r2SCAN+U gives Mn2HF3 in Cc a crystal density of 3.75 g/cm^3 and an energy above the convex hull of competing phases of 30 meV atom⁻¹. PBE predicts that Sn2SrAs2 in R-3m has a crystal density of 5.49 g/cm^3, an energy above the convex hull of competing phases of -45 meV atom⁻¹, a cohesion energy of 3.33 eV/atom and an electronic DOS g(EF) of 0.034 per eV per atom. r2SCAN gives GaGdF6 in R-3 a crystal density of 4.70 g/cm^3, an energy above the convex hull of competing phases of 56 meV atom⁻¹ and a cohesion energy of 5.12 eV/atom. rev-vdW-DF2 gives ScBiTe3 in R3m a crystal density of 6.62 g/cm^3 and an energy above the convex hull of competing phases of 19 meV atom⁻¹. PBE gives B3AsO6 in C2 a crystal density of 0.92 g/cm^3 and a cohesion energy of 6.13 eV/atom. r2SCAN gives CuFeF6 in P42nm a crystal density of 4.06 g/cm^3 and a cohesion energy of 3.85 eV/atom. r2SCAN+U predicts that V4O7F in Cm has a crystal density of 4.50 g/cm^3 and an energy above the convex hull of competing phases of 7 meV atom⁻¹. PBEsol gives Ti3O in Immm a crystal density of 5.00 g/cm^3 and an electronic DOS g(EF) of 0.79 per eV per atom.